Calculated properties

At the HSE06 level, Cu1 S3 Tm1 Zn1 [P-1] (remark: 4f levels left out) shows a calculated band gap of 2.91 eV.

According to HSE06, Ag1 Al1 Be3 O5 [R3m] has a calculated band gap of 3.62 eV.

According to HSE06, Hf1 O6 Pb2 Ti1 [Pc] has a calculated band gap of 3.84 eV.

At the HSE06 level, As1 B1 Se3 [C2/m] shows a calculated band gap of 0.96 eV.

At the r2SCAN level, B2 Be1 N2 [P3m1] shows a calculated band gap of 1.42 eV.

According to HSE06, O7 Sn3 Zn1 [Pmn21] has a calculated band gap of 2.94 eV.

Experiment gives BaTiO3 (P4mm) a band gap of 3.2 eV (undoped). According to r2SCAN, BaTiO3 [Cmc21] has a calculated band gap of 2.53 eV.

According to r2SCAN+U, CuNi4O5 [C2/m] has a calculated band gap of 1.70 eV.

At the DD-RSH-CAM with spin-orbit coupling level, N8 Ti1 Zn4 Zr3 [P3m1] shows a calculated band gap of 3.01 eV.

At the HSE06 level, Ag1 Cu1 Mg2 Sb2 [I-4c2] shows a calculated band gap of 0.18 eV.

According to r2SCAN+rVV10, Ba2 Er1 O6 Ta1 [I4/m] (remark: 4f levels left out) has a calculated band gap of 4.07 eV.

At the r2SCAN+rVV10 level, Bi7 Te1 [C2/m] (no spin) shows a calculated band gap of 0.00 eV.

At the r2SCAN level, C1 N4 Ta5 [Amm2] shows a calculated band gap of 0.00 eV.

At the r2SCAN+rVV10 level, La4BiPdSe3 [R3m] shows a calculated band gap of 0.00 eV.

According to DD-RSH-CAM with spin-orbit coupling, Ge2 Mg1 O9 Ti2 [C2/c] has a calculated band gap of 5.54 eV.

At the HSE06 level, Ge1 O4 Pt1 [P2/m] shows a calculated band gap of 1.42 eV.